Calculated properties

At the r²SCAN level, a Zn atom (bonded to 5 O at 1.95 to 2.20 Å) in low-density a-InGaZnO4 (ρ = 5.53 g/cm³) (sample 5, generated by quenching, no defect introduced) (remark: such values missed their lab check; a learned potential made the glass) shows a nuclear quadrupole coupling constant C_Q of ⁶⁷Zn of -22.6 MHz and a η_Q of 0.13.
At the HSE06//r²SCAN+rVV10 level, the removal of one surface atom as SiH4(g) on H-adsorbed Si(111) (θ = 11.7 H/nm², clean starting surface: 2×2 with adatoms and rest atoms) (lateral cell area of 1.53 nm²) (remark: not checked against measurements; a rebuilt layer, which a real surface needn't reach; an upper bound) shows a removal energy at the easiest site found, with any ligands taken from the surface of 2.42 eV.
At the RPBE//rev-vdW-DF2 level, CH3OH on EtCp-precovered Ir(111) (1.9 EtCp/nm²) (simulation cell of 1.61 nm² in the surface plane) (remark: the same calculation in rev-vdW-DF2 missed its lab check on clean surfaces; the clean surface's cell may differ in width; it binds differently on the clean surface) shows a change in adsorbate binding energy from the clean surface (positive = weakened, negative = strengthened) of 0.22 eV.
According to PBEsol, the tetragonal polymorph of HfO2 (P42/nmc) (epitaxially strained to the (111) plane of the polar phase at -1% biaxial strain, in its own lowest-energy orientation) (remark: not checked against measurements) has an orientationally averaged ε_∞ of 5.18.
According to HSE06 on r²SCAN geometries, an O atom (bonded to 4 Zn at 1.98 to 2.02 Å) in In-Zn-O in the amorphous phase (In:Zn at. ratio 1:3) (sample 1, generated by quenching, no defect introduced) (remark: such values missed their lab check; a learned potential made the glass) has a ¹⁷O C_Q of -2.38 MHz.
According to RPBE, MeSH adsorbed on bare NiAl(110) (adsorbed as the whole molecule, 1.08 per square nanometre) has a d_min(S_ads-Ni_surf) of 2.32 Å.
At the B3LYP-D4/C-PCM level, the third transition state in the aqueous cleavage of the Si-O bond of Si(OSiH3)F2-OSiH3 (a cluster model of SiO2) by water (helped by F⁻) (3 further explicit waters, etchant at 1 mol/L, associative path; at this point: Si-O breaks and H transfer) shows an internuclear distance of the scissile Si–O bond to the leaving group of 2.302 Å and a magnitude of the imaginary frequency ν‡ of 143 cm^-1.
At the RPBE level, a vacant Ru site (VRu) in B2 ruthenium monoaluminide [#221] (remark: not checked against measurements) shows a relaxation volume ΔV_rel of -1.9 Å^3, a biaxial strain coefficient of the formation energy, (001) plane, tensile strain positive of 24 meV/% and a strain coefficient of the formation energy for uniaxial stress along [100], tension positive of 8 meV/%.
According to LAK on r²SCAN geometries, an O atom (bonded to 3 In and 1 Ga; to 3 In without the defect; 2.67 Å from the defect) at interstitial H (charge -1; as H on metal; nearest metals In at 1.9 Å, In at 1.9 Å, In at 2.9 Å, Zn at 3.3 Å and Ga at 3.4 Å) in In-Ga-Zn oxide (amorphous, 2:1:1 metal atomic ratio) (remark: such values missed their lab check; a learned potential made the glass; usually not the lowest form at this charge) has a ¹⁷O C_Q of 3.63 MHz.
At the r²SCAN+rVV10//rev-vdW-DF2 level, the reaction Al(C2H5)3(g) + 1/3 [CuI]3(g) → Cu(s) + Al(C2H5)2I(g) + 1/2 C2H4(g) + 1/2 C2H6(g) (remark: this method missed its lab check, putting depositions too far uphill) shows a reaction energy (electronic) of -1.06 eV, a ΔG at 200 °C with each gas at 1 bar of -1.43 eV, a ΔG at 300 °C with each gas at 1 bar of -1.51 eV and a ΔG at 400 °C with each gas at 1 bar of -1.59 eV.
At the ωB97M-V/SMD//B3LYP-D4 level, Y(OH)2(H2O)-OY(OH)2(H2O) in an aqueous medium (before any attack on the bond shown by the dash, its lowest tautomer has a proton moved) shows an Y–O(leaving group) Wiberg bond index of 0.50, an intrinsic atomic orbital partial charge on the central yttrium atom of 1.62 e, an IAO atomic charge on the departing O atom of -0.84 e, a HOMO energy of -10.393 eV and a lowest unoccupied molecular orbital (LUMO) energy (state may be diffuse) of 0.466 eV.
According to PBEsol on rescaled r²SCAN geometries, a free-standing 1.32 nm diameter [100] nanowire of Ta [Im-3m] (25 atoms per repeat) (remark: functionals differ widely on its moments) has a Fermi-level DOS per atom of 1.46 states/(eV atom).